Relaxed structures from a DFT study of S on C's site next to vanadium (V, which isn't a vacancy) on Si's site in SiC (P63mc)

They can include metastable forms and reference structures, such as a clean host or a free molecule. Learned potentials proposed many of the starting structures, and made any amorphous part.

A periodic cell (C199SSi199V, net moment 3 μB), relaxed in HSE06:
400
Lattice="15.3638 0 0 -7.6819 13.3055 0 0 0 20.1123" pbc="T T T"
Si 0.001 0 0.003
Si 3.073 0 0.004
Si 6.145 0 0.002
Si 9.22 0.001 0
Si 12.291 0.001 0
Si -1.537 2.662 0.002
Si 1.537 2.661 0.003
Si 4.608 2.661 0.002
Si 7.683 2.662 0.002
Si 10.755 2.662 0.001
Si -3.073 5.322 0.001
Si -0.001 5.323 0
Si 3.073 5.324 -0.001
Si 6.146 5.323 0
Si 9.219 5.322 0.001
Si -4.609 7.983 0.002
Si -1.536 7.983 0
Si 1.536 7.984 -0.001
Si 4.609 7.984 -0.001
Si 7.682 7.983 0
Si -6.146 10.646 0.003
Si -3.073 10.646 0.003
Si 0.001 10.644 -0.001
Si 3.073 10.645 -0.001
Si 6.144 10.644 -0.001
C 0.003 0 1.888
C 3.073 0.001 1.887
C 6.144 -0.001 1.887
C 9.22 0.001 1.882
C 12.291 0.001 1.882
C -1.537 2.662 1.885
C 1.538 2.66 1.887
C 4.608 2.661 1.887
C 7.683 2.662 1.884
C 10.755 2.662 1.885
C -3.073 5.322 1.885
C -0.001 5.323 1.883
C 3.073 5.324 1.88
C 6.147 5.323 1.882
C 9.219 5.323 1.885
C -4.609 7.983 1.885
C -1.536 7.983 1.883
C 1.536 7.984 1.882
C 4.609 7.984 1.882
C 7.682 7.983 1.882
C -6.145 10.647 1.888
C -3.073 10.647 1.887
C 0.001 10.644 1.88
C 3.073 10.645 1.882
C 6.145 10.644 1.88
Si -0.001 1.775 2.515
Si 3.073 1.77 2.524
Si 6.147 1.775 2.514
Si 9.219 1.774 2.515
Si 12.291 1.774 2.515
Si -1.536 4.436 2.515
Si 1.537 4.438 2.511
Si 4.609 4.439 2.509
Si 7.682 4.436 2.515
Si 10.755 4.436 2.516
Si -3.073 7.097 2.515
Si 0 7.097 2.513
Si 3.073 7.097 2.512
Si 6.145 7.097 2.512
Si 9.218 7.097 2.515
Si -4.609 9.757 2.515
Si -1.534 9.757 2.511
Si 1.537 9.757 2.512
Si 4.609 9.757 2.512
Si 7.68 9.757 2.511
Si -6.14 12.422 2.525
Si -3.076 12.421 2.524
Si 0.003 12.417 2.509
Si 3.073 12.418 2.512
Si 6.144 12.417 2.511
C -0.001 1.775 4.402
C 3.074 1.77 4.419
C 6.148 1.776 4.401
C 9.219 1.774 4.405
C 12.291 1.774 4.405
C -1.536 4.435 4.405
C 1.537 4.441 4.397
C 4.609 4.443 4.394
C 7.682 4.436 4.405
C 10.755 4.436 4.406
C -3.073 7.097 4.405
C 0.001 7.097 4.401
C 3.073 7.098 4.402
C 6.145 7.098 4.401
C 9.218 7.097 4.405
C -4.609 9.757 4.402
C -1.531 9.756 4.396
C 1.538 9.757 4.402
C 4.608 9.757 4.402
C 7.678 9.756 4.396
C -6.137 12.423 4.421
C -3.076 12.421 4.419
C 0.007 12.415 4.394
C 3.074 12.417 4.401
C 6.142 12.416 4.396
Si -1.535 2.661 5.029
Si 1.535 2.669 5.021
Si 4.612 2.673 5.015
Si 7.682 2.661 5.028
Si 10.755 2.661 5.028
Si -3.072 5.323 5.028
Si 0.001 5.324 5.024
Si 3.073 5.325 5.023
Si 6.145 5.326 5.023
Si 9.218 5.323 5.028
Si -4.609 7.985 5.029
Si -1.534 7.984 5.024
Si 1.537 7.984 5.025
Si 4.609 7.984 5.024
Si 7.68 7.984 5.024
Si -3.067 10.64 5.021
Si 0.003 10.643 5.023
Si 3.073 10.644 5.024
Si 6.144 10.644 5.024
Si 9.213 10.64 5.02
Si -1.525 13.302 5.015
Si 1.539 13.304 5.023
Si 4.609 13.304 5.024
Si 7.675 13.303 5.02
Si 3.078 0.003 5.081
C -1.537 2.661 6.915
C 1.532 2.681 6.892
C 4.616 2.693 6.884
C 7.683 2.662 6.914
C 10.755 2.661 6.913
C -3.073 5.322 6.913
C -0.001 5.327 6.908
C 3.072 5.326 6.909
C 6.147 5.33 6.907
C 9.218 5.323 6.913
C -4.61 7.983 6.915
C -1.532 7.98 6.908
C 1.537 7.984 6.91
C 4.608 7.984 6.91
C 7.677 7.981 6.907
C -3.058 10.631 6.892
C 0.003 10.642 6.909
C 3.072 10.643 6.91
C 6.142 10.643 6.909
C 9.2 10.631 6.89
C -1.506 13.296 6.884
C 1.544 13.303 6.907
C 4.605 13.303 6.907
C 7.661 13.297 6.89
C 3.086 0.007 7.008
Si 1.467 0.921 7.543
Si 4.694 0.937 7.519
Si 7.695 0.884 7.542
Si 10.756 0.885 7.538
Si 13.818 0.884 7.545
Si 3.072 3.549 7.533
Si 9.219 3.549 7.541
Si 12.291 3.548 7.542
Si -0.002 3.557 7.543
Si 6.149 3.562 7.542
Si -1.535 6.21 7.539
Si 1.536 6.211 7.538
Si 4.609 6.211 7.538
Si 7.681 6.212 7.538
Si 10.755 6.21 7.542
Si -3.066 8.864 7.543
Si 0.001 8.869 7.538
Si 3.072 8.87 7.538
Si 6.144 8.87 7.538
Si 9.211 8.864 7.545
Si -4.615 11.455 7.542
Si -1.536 11.531 7.532
Si 1.537 11.53 7.538
Si 4.608 11.53 7.538
Si 7.682 11.532 7.535
C 4.854 1.029 9.339
C 7.731 0.882 9.434
C 10.754 0.888 9.43
C 13.778 0.883 9.436
C 1.324 1.003 9.363
C -0.022 3.587 9.435
C 3.072 3.553 9.428
C 6.166 3.594 9.434
C 9.221 3.55 9.433
C 12.287 3.55 9.434
C -1.538 6.208 9.431
C 1.535 6.214 9.433
C 4.607 6.214 9.432
C 7.681 6.208 9.43
C 10.754 6.205 9.434
C -3.05 8.832 9.435
C 9.19 8.83 9.436
C 0.003 8.867 9.433
C 3.071 8.87 9.432
C 6.14 8.866 9.433
C -4.616 11.289 9.363
C -1.532 11.529 9.428
C 1.539 11.528 9.432
C 4.602 11.529 9.433
C 7.673 11.527 9.427
V 3.117 0.025 9.487
Si 6.183 0.013 10.03
Si 12.273 -0.001 10.05
Si 15.338 0.01 10.026
Si 1.508 2.681 10.03
Si 4.638 2.687 10.03
Si 7.684 2.662 10.044
Si 10.754 2.661 10.049
Si 13.823 2.66 10.045
Si -3.073 5.322 10.049
Si -0.009 5.336 10.05
Si 3.071 5.324 10.046
Si 6.152 5.34 10.05
Si 9.217 5.322 10.049
Si -1.529 7.969 10.05
Si 7.671 7.968 10.05
Si 10.751 7.981 10.045
Si -3.069 10.61 10.03
Si 0 10.642 10.046
Si 6.142 10.643 10.045
Si 9.213 10.617 10.026
Si 1.555 13.303 10.05
Si 1.537 7.984 10.051
Si 4.605 7.984 10.051
Si 3.072 10.641 10.051
S 3.074 0.001 11.78
C 6.186 0.004 11.938
C 9.233 0.001 11.941
C 12.276 0 11.942
C 15.325 0.002 11.937
C -1.537 2.662 11.94
C 1.517 2.693 11.94
C 4.632 2.695 11.938
C 7.683 2.662 11.939
C 10.755 2.662 11.94
C -0.008 5.334 11.941
C 3.072 5.328 11.941
C 6.153 5.335 11.941
C 9.219 5.322 11.94
C 12.29 5.322 11.94
C -4.609 7.983 11.94
C -1.531 7.971 11.941
C 1.536 7.984 11.942
C 4.608 7.983 11.942
C 7.675 7.971 11.942
C -3.055 10.612 11.94
C 0.005 10.641 11.941
C 3.072 10.644 11.942
C 6.14 10.641 11.941
C 9.2 10.61 11.937
Si -0.01 1.779 12.575
Si 6.156 1.78 12.576
Si 9.222 1.775 12.567
Si 12.288 1.775 12.567
Si 3.076 1.996 12.627
Si -1.539 4.437 12.567
Si 7.684 4.438 12.567
Si 10.754 4.435 12.566
Si 1.521 4.467 12.569
Si 4.625 4.468 12.569
Si -3.073 7.093 12.567
Si 0.001 7.097 12.572
Si 3.072 7.101 12.569
Si 6.143 7.098 12.573
Si 9.217 7.094 12.567
Si -4.61 9.747 12.575
Si -1.517 9.729 12.57
Si 7.661 9.728 12.569
Si 1.54 9.755 12.569
Si 4.604 9.755 12.568
Si -6.339 12.307 12.621
Si -2.879 12.311 12.627
Si 0.036 12.416 12.569
Si 3.073 12.416 12.573
Si 6.11 12.416 12.569
C -0.001 1.774 14.468
C 3.072 1.792 14.473
C 6.146 1.774 14.468
C 9.219 1.774 14.462
C 12.29 1.774 14.462
C -1.537 4.436 14.462
C 1.534 4.441 14.464
C 4.611 4.441 14.464
C 7.682 4.436 14.462
C 10.754 4.435 14.461
C -3.073 7.096 14.462
C 0.001 7.097 14.465
C 3.072 7.098 14.462
C 6.144 7.097 14.465
C 9.217 7.096 14.462
C -4.609 9.757 14.468
C -1.532 9.753 14.464
C 1.537 9.757 14.462
C 4.607 9.757 14.462
C 7.677 9.753 14.464
C -6.161 12.41 14.471
C -3.058 12.41 14.474
C 0.006 12.417 14.464
C 3.072 12.417 14.465
C 6.139 12.417 14.464
Si 3.072 0 15.07
Si 6.163 0.006 15.098
Si 9.223 0.001 15.087
Si 12.286 0.001 15.087
Si 15.346 0.005 15.098
Si 1.522 2.674 15.098
Si 4.623 2.674 15.098
Si 7.687 2.664 15.086
Si 10.755 2.662 15.083
Si 13.822 2.664 15.086
Si -3.074 5.322 15.083
Si -0.004 5.326 15.087
Si 3.072 5.328 15.087
Si 6.149 5.326 15.087
Si 9.219 5.322 15.083
Si -1.536 7.979 15.087
Si 1.537 7.984 15.085
Si 4.608 7.984 15.085
Si 7.68 7.979 15.087
Si 10.754 7.978 15.086
Si -3.069 10.626 15.098
Si 0.005 10.642 15.087
Si 3.072 10.643 15.085
Si 6.141 10.642 15.086
Si 9.214 10.627 15.098
C 3.073 0 16.955
C 6.148 0 16.975
C 9.219 0.001 16.971
C 12.291 0.001 16.971
C 15.362 0 16.975
C -1.537 2.662 16.971
C 1.535 2.663 16.975
C 4.61 2.663 16.975
C 7.683 2.662 16.971
C 10.755 2.662 16.969
C -3.073 5.322 16.969
C -0.001 5.322 16.971
C 3.073 5.323 16.971
C 6.146 5.322 16.971
C 9.219 5.322 16.969
C -4.609 7.983 16.971
C -1.537 7.983 16.971
C 1.536 7.984 16.97
C 4.609 7.984 16.97
C 7.682 7.983 16.971
C -3.072 10.643 16.975
C 0 10.644 16.971
C 3.073 10.644 16.97
C 6.145 10.644 16.971
C 9.217 10.643 16.975
Si 1.535 0.888 17.6
Si 4.61 0.888 17.6
Si 7.685 0.889 17.604
Si 10.755 0.889 17.601
Si 13.824 0.889 17.604
Si 9.22 3.549 17.6
Si 12.29 3.549 17.6
Si -0.003 3.55 17.604
Si 3.073 3.552 17.604
Si 6.149 3.55 17.604
Si -1.538 6.209 17.601
Si 1.535 6.21 17.6
Si 4.61 6.211 17.6
Si 7.683 6.209 17.601
Si 10.755 6.208 17.6
Si -3.073 8.867 17.604
Si 0 8.869 17.6
Si 3.073 8.87 17.6
Si 6.145 8.869 17.6
Si 9.218 8.867 17.604
Si -4.609 11.531 17.6
Si -1.534 11.53 17.604
Si 1.538 11.532 17.6
Si 4.608 11.532 17.6
Si 7.679 11.53 17.604
C 1.538 0.886 19.489
C 4.608 0.886 19.489
C 7.682 0.888 19.492
C 10.755 0.888 19.49
C 13.828 0.887 19.493
C 0 3.548 19.493
C 3.073 3.549 19.491
C 6.146 3.548 19.492
C 9.219 3.549 19.49
C 12.291 3.549 19.49
C -1.537 6.209 19.49
C 1.536 6.21 19.489
C 4.61 6.21 19.489
C 7.683 6.209 19.489
C 10.755 6.209 19.49
C -3.073 8.871 19.493
C 0 8.87 19.489
C 3.073 8.871 19.489
C 6.146 8.87 19.489
C 9.219 8.871 19.493
C -4.609 11.534 19.489
C -1.536 11.532 19.491
C 1.537 11.532 19.489
C 4.609 11.532 19.489
C 7.682 11.532 19.491

A periodic cell (C199SSi199V, charge +2, net moment 1 μB), relaxed in DD-r2SCAN (15.1% exact exchange):
400
Lattice="15.3472 0 0 -7.6736 13.291 0 0 0 20.0951" pbc="T T T"
Si 0 0 -0.001
Si 3.067 -0.001 -0.001
Si 6.138 0.001 0.002
Si 9.209 0.001 0.002
Si 12.279 -0.001 -0.001
Si -1.534 2.658 0
Si 1.533 2.658 0
Si 4.604 2.657 0.002
Si 7.673 2.658 0.002
Si 10.742 2.657 0.002
Si -3.069 5.317 0.001
Si 0 5.317 0.001
Si 3.068 5.317 0.001
Si 6.14 5.317 0.002
Si 9.207 5.317 0.002
Si -4.604 7.976 -0.001
Si -1.535 7.975 0.001
Si 1.534 7.975 0.001
Si 4.604 7.976 -0.001
Si 7.673 7.977 -0.002
Si -6.14 10.633 -0.001
Si -3.07 10.632 0
Si 0 10.632 0.001
Si 3.07 10.632 0
Si 6.139 10.633 -0.001
C 0 0 1.882
C 3.068 0 1.881
C 6.139 0.003 1.889
C 9.208 0.003 1.889
C 12.278 0 1.881
C -1.535 2.659 1.882
C 1.534 2.659 1.882
C 4.606 2.658 1.888
C 7.673 2.659 1.888
C 10.74 2.658 1.888
C -3.069 5.317 1.883
C 0 5.317 1.883
C 3.069 5.317 1.883
C 6.141 5.316 1.888
C 9.206 5.316 1.888
C -4.604 7.976 1.881
C -1.535 7.975 1.884
C 1.534 7.975 1.884
C 4.603 7.976 1.881
C 7.673 7.977 1.88
C -6.139 10.634 1.882
C -3.069 10.633 1.882
C 0 10.633 1.884
C 3.069 10.633 1.882
C 6.139 10.634 1.882
Si 0 1.772 2.508
Si 3.066 1.771 2.506
Si 6.142 1.775 2.516
Si 9.205 1.775 2.516
Si 12.28 1.771 2.506
Si -1.534 4.431 2.51
Si 1.534 4.431 2.51
Si 4.602 4.432 2.509
Si 7.673 4.427 2.516
Si 10.745 4.432 2.509
Si -3.069 7.09 2.509
Si 0 7.089 2.511
Si 3.069 7.09 2.51
Si 6.139 7.093 2.505
Si 9.208 7.093 2.505
Si -4.605 9.748 2.508
Si -1.535 9.746 2.51
Si 1.535 9.746 2.51
Si 4.605 9.748 2.508
Si 7.673 9.749 2.508
Si -6.14 12.405 2.508
Si -3.073 12.404 2.506
Si 0 12.403 2.509
Si 3.072 12.404 2.506
Si 6.14 12.405 2.508
C 0 1.771 4.398
C 3.065 1.77 4.395
C 6.144 1.776 4.424
C 9.203 1.776 4.424
C 12.281 1.77 4.395
C -1.535 4.431 4.401
C 1.534 4.431 4.401
C 4.602 4.432 4.399
C 7.673 4.427 4.423
C 10.744 4.432 4.399
C -3.07 7.09 4.401
C 0 7.089 4.401
C 3.069 7.09 4.401
C 6.139 7.095 4.393
C 9.207 7.095 4.393
C -4.606 9.749 4.398
C -1.535 9.747 4.401
C 1.535 9.747 4.401
C 4.605 9.749 4.398
C 7.673 9.75 4.399
C -6.14 12.405 4.399
C -3.074 12.404 4.397
C 0 12.404 4.401
C 3.073 12.404 4.397
C 6.14 12.405 4.399
Si 0 0 5.018
Si 3.065 -0.001 5.016
Si 12.282 -0.001 5.016
Si -1.532 2.658 5.016
Si 1.531 2.658 5.016
Si 4.591 2.659 5.008
Si 7.673 2.661 5.045
Si 10.756 2.659 5.008
Si -3.066 5.319 5.018
Si 0 5.318 5.019
Si 3.066 5.319 5.018
Si 6.132 5.33 5.006
Si 9.214 5.33 5.006
Si -4.604 7.979 5.015
Si -1.534 7.975 5.019
Si 1.534 7.975 5.019
Si 4.603 7.979 5.015
Si 7.673 7.98 5.015
Si -6.14 10.634 5.018
Si -3.072 10.631 5.016
Si 0 10.629 5.018
Si 3.071 10.631 5.016
Si 6.139 10.634 5.018
Si -1.541 13.282 5.006
Si 1.541 13.282 5.006
C 0 -0.001 6.904
C 3.066 -0.001 6.904
C 12.281 -0.001 6.904
C -1.529 2.657 6.902
C 1.529 2.657 6.902
C 4.58 2.654 6.889
C 10.766 2.654 6.889
C -3.068 5.319 6.906
C 0 5.317 6.906
C 3.067 5.319 6.906
C 6.132 5.344 6.885
C 9.215 5.344 6.885
C -4.604 7.982 6.901
C -1.535 7.975 6.906
C 1.534 7.975 6.906
C 4.603 7.982 6.901
C 7.673 7.98 6.902
C -6.14 10.635 6.904
C -3.074 10.63 6.902
C 0 10.631 6.907
C 3.074 10.63 6.902
C 6.14 10.635 6.904
C -1.552 13.275 6.894
C 1.551 13.275 6.894
C 7.673 2.666 7.044
Si 7.673 0.792 7.484
Si 1.53 0.886 7.531
Si 4.592 0.884 7.525
Si 10.755 0.884 7.525
Si 13.816 0.886 7.531
Si 0 3.546 7.53
Si 3.049 3.548 7.53
Si 12.297 3.548 7.53
Si 6.048 3.602 7.504
Si 9.298 3.602 7.504
Si -1.532 6.205 7.533
Si 1.531 6.205 7.533
Si 4.593 6.22 7.529
Si 7.673 6.215 7.523
Si 10.754 6.22 7.529
Si -3.069 8.86 7.53
Si 0 8.856 7.533
Si 3.069 8.86 7.53
Si 6.138 8.865 7.53
Si 9.209 8.865 7.53
Si -4.608 11.517 7.531
Si -1.543 11.499 7.531
Si 1.543 11.499 7.531
Si 4.607 11.517 7.531
Si 7.673 11.52 7.532
C 7.673 0.719 9.395
C 1.531 0.886 9.424
C 4.598 0.885 9.421
C 10.749 0.885 9.421
C 13.816 0.886 9.424
V 7.673 2.601 9.364
C 0 3.547 9.422
C 3.043 3.545 9.423
C 12.303 3.545 9.423
C 6.007 3.624 9.369
C 9.339 3.624 9.369
C -1.533 6.204 9.425
C 1.532 6.204 9.425
C 4.591 6.224 9.423
C 7.673 6.208 9.42
C 10.755 6.224 9.423
C -3.068 8.858 9.421
C 0 8.857 9.425
C 3.068 8.858 9.421
C 6.138 8.864 9.424
C 9.209 8.864 9.424
C -4.607 11.517 9.424
C -1.548 11.493 9.424
C 1.548 11.493 9.424
C 4.606 11.517 9.424
C 7.673 11.519 9.425
Si -1.521 2.657 10.044
Si 1.52 2.657 10.044
Si 4.565 2.659 10.036
Si 10.781 2.659 10.036
Si -3.063 5.321 10.043
Si 0 5.318 10.045
Si 3.062 5.321 10.043
Si 6.123 5.352 10.035
Si 9.224 5.352 10.035
Si -4.6 7.987 10.044
Si -1.534 7.973 10.045
Si 1.534 7.973 10.045
Si 4.6 7.987 10.044
Si 7.673 7.986 10.042
Si -3.082 10.618 10.045
Si 0 10.621 10.045
Si 3.081 10.618 10.045
Si 6.142 10.634 10.045
Si 9.205 10.634 10.045
Si -1.577 13.247 10.042
Si 1.577 13.247 10.042
Si -4.618 13.285 10.043
Si 4.617 13.285 10.043
Si 7.673 13.288 10.045
S 7.673 2.649 11.738
C 0 0 11.931
C -1.522 2.66 11.929
C 1.522 2.66 11.929
C 4.568 2.66 11.928
C 10.779 2.66 11.928
C -3.068 5.317 11.93
C 0 5.318 11.93
C 3.068 5.317 11.93
C 6.119 5.346 11.928
C 9.228 5.346 11.928
C -4.597 7.983 11.929
C -1.534 7.973 11.93
C 1.533 7.973 11.93
C 4.596 7.983 11.929
C 7.673 7.98 11.93
C -6.139 10.632 11.931
C -3.075 10.62 11.93
C 0 10.63 11.931
C 3.074 10.62 11.93
C 6.139 10.632 11.931
C -4.61 13.288 11.931
C -1.552 13.256 11.929
C 1.551 13.256 11.929
C 4.609 13.288 11.931
Si 5.936 1.656 12.622
Si 9.41 1.656 12.622
Si 0 1.769 12.565
Si 3.027 1.767 12.565
Si 12.319 1.767 12.565
Si -1.53 4.432 12.562
Si 1.529 4.432 12.562
Si 4.589 4.439 12.573
Si 10.758 4.439 12.573
Si 7.673 4.662 12.619
Si -3.066 7.091 12.562
Si 0 7.088 12.561
Si 3.065 7.091 12.562
Si 6.123 7.126 12.565
Si 9.224 7.126 12.565
Si -4.608 9.747 12.565
Si -1.536 9.74 12.563
Si 1.536 9.74 12.563
Si 4.607 9.747 12.565
Si 7.673 9.754 12.562
Si -6.146 12.401 12.563
Si -3.098 12.37 12.567
Si 0 12.384 12.574
Si 3.097 12.37 12.567
Si 6.146 12.401 12.563
C 0 7.088 14.45
C 0 1.771 14.452
C 3.064 1.771 14.451
C 6.126 1.764 14.455
C 9.22 1.764 14.455
C 12.283 1.771 14.451
C -1.534 4.43 14.45
C 1.534 4.43 14.45
C 4.603 4.43 14.455
C 7.673 4.442 14.452
C 10.744 4.43 14.455
C -3.07 7.089 14.451
C 3.069 7.089 14.451
C 6.137 7.093 14.451
C 9.21 7.093 14.451
C -4.605 9.747 14.452
C -1.535 9.746 14.451
C 1.535 9.746 14.451
C 4.605 9.747 14.452
C 7.673 9.748 14.45
C -6.14 12.404 14.451
C -3.073 12.4 14.452
C 0 12.403 14.455
C 3.073 12.4 14.452
C 6.14 12.404 14.451
Si 0 -0.001 15.076
Si -1.529 2.66 15.078
Si 1.529 2.66 15.078
Si 4.584 2.665 15.089
Si 7.673 2.657 15.062
Si 10.763 2.665 15.089
Si -3.062 5.32 15.078
Si 0 5.318 15.075
Si 3.062 5.32 15.078
Si 6.123 5.329 15.088
Si 9.224 5.329 15.088
Si -4.6 7.978 15.078
Si -1.533 7.973 15.075
Si 1.533 7.973 15.075
Si 4.599 7.978 15.078
Si 7.673 7.981 15.078
Si -6.14 10.633 15.076
Si -3.071 10.626 15.079
Si 0 10.623 15.078
Si 3.07 10.626 15.079
Si 6.139 10.633 15.076
Si -4.611 13.288 15.079
Si -1.539 13.27 15.09
Si 1.538 13.27 15.09
Si 4.61 13.288 15.079
C 7.673 2.658 16.939
C 0 0 16.956
C 3.069 0 16.957
C 12.278 0 16.957
C -1.535 2.659 16.958
C 1.534 2.659 16.958
C 4.603 2.658 16.96
C 10.744 2.658 16.96
C -3.069 5.316 16.957
C 0 5.317 16.956
C 3.069 5.316 16.957
C 6.139 5.317 16.959
C 9.208 5.317 16.959
C -4.604 7.974 16.957
C -1.535 7.974 16.956
C 1.534 7.974 16.956
C 4.603 7.974 16.957
C 7.673 7.975 16.957
C -6.139 10.633 16.956
C -3.07 10.632 16.958
C 0 10.632 16.958
C 3.069 10.632 16.958
C 6.139 10.633 16.956
C -1.536 13.29 16.96
C 1.535 13.29 16.96
Si 1.533 0.886 17.587
Si 4.6 0.884 17.59
Si 7.673 0.885 17.586
Si 10.746 0.884 17.59
Si 13.814 0.886 17.587
Si 0 3.546 17.588
Si 3.065 3.546 17.591
Si 6.138 3.545 17.586
Si 9.209 3.545 17.586
Si 12.281 3.546 17.591
Si -1.533 6.203 17.587
Si 1.533 6.203 17.587
Si 4.601 6.205 17.59
Si 7.673 6.206 17.59
Si 10.746 6.205 17.59
Si -3.068 8.86 17.588
Si 0 8.859 17.587
Si 3.068 8.86 17.588
Si 6.138 8.862 17.587
Si 9.209 8.862 17.587
Si -4.605 11.517 17.587
Si -1.535 11.514 17.591
Si 1.535 11.514 17.591
Si 4.605 11.517 17.587
Si 7.673 11.519 17.586
C 1.534 0.886 19.474
C 4.604 0.886 19.476
C 7.673 0.888 19.474
C 10.743 0.886 19.476
C 13.812 0.886 19.474
C 0 3.545 19.474
C 3.07 3.544 19.477
C 6.141 3.543 19.473
C 9.206 3.543 19.473
C 12.276 3.544 19.477
C -1.535 6.203 19.474
C 1.534 6.203 19.474
C 4.605 6.202 19.476
C 7.673 6.203 19.475
C 10.742 6.202 19.476
C -3.069 8.861 19.474
C 0 8.861 19.475
C 3.069 8.861 19.474
C 6.138 8.861 19.473
C 9.208 8.861 19.473
C -4.604 11.519 19.474
C -1.535 11.52 19.477
C 1.534 11.52 19.477
C 4.604 11.519 19.474
C 7.673 11.519 19.473
